DFT results

According to r²SCAN on HSE06 geometries, a substitutional Mg impurity at the B site next to a B vacancy in BN (boron nitride) [F-43m] (charge -1, spin 1/2, about C1 symmetry, nucleus: B with 4 N at 1.50 to 1.58 Å, 1.53 Å from the atom with the most spin) (remark: the ground state is unsure) has a quadrupole coupling eQVzz/h of ¹¹B of -0.67 MHz and a net spin on the atom (in its Voronoi cell) of -0.008 electrons. According to HSE06, a substitutional B impurity at the C site next to a substitutional Cl impurity at the C site in 4H-silicon carbide (4H polytype, charge -1, spin 1/2, on the hexagonal site of C and the quasi-cubic site of C, about C1 symmetry, nucleus: B with 4 Si at 1.86 to 1.93 Å, part of the defect, 5.34 Å from the atom with the most spin) has a quadrupole coupling eQVzz/h of ¹¹B of -0.38 MHz, a field-gradient asymmetry η of 0.13, a net spin on the atom (in its Voronoi cell) of 0.002 electrons and a net p spin on the atom (in its PAW sphere) of 0.001 electrons. According to HSE06, a substitutional B impurity at the Mg site next to a substitutional N impurity at the O site in rock salt magnesium oxide (charge -1, spin 1/2, about Cs symmetry, nucleus: B with 1 N at 1.42 Å, 1 O at 1.50 Å and 1 Mg at 2.38 Å, part of the defect and with the most spin) (remark: this charge is never the stable one) has a quadrupole coupling eQVzz/h of ¹¹B of 3.51 MHz, a field-gradient asymmetry η of 0.80, a net spin on the atom (in its Voronoi cell) of 0.665 electrons, a net s spin on the atom (in its PAW sphere) of 0.150 electrons and a net p spin on the atom (in its PAW sphere) of 0.255 electrons. According to r²SCAN on HSE06 geometries, a substitutional B impurity at the Si site next to a substitutional C impurity at the N site in Si2N2O (disilicon dinitride oxide) [Cmc2_1] (charge -1, spin 1/2, about C1 symmetry, nucleus: B with 1 O at 1.49 Å, 2 N at 1.60 Å and 1 C at 1.63 Å, part of the defect, 1.63 Å from the atom with the most spin) has a quadrupole coupling eQVzz/h of ¹¹B of -1.04 MHz and a net spin on the atom (in its Voronoi cell) of -0.006 electrons.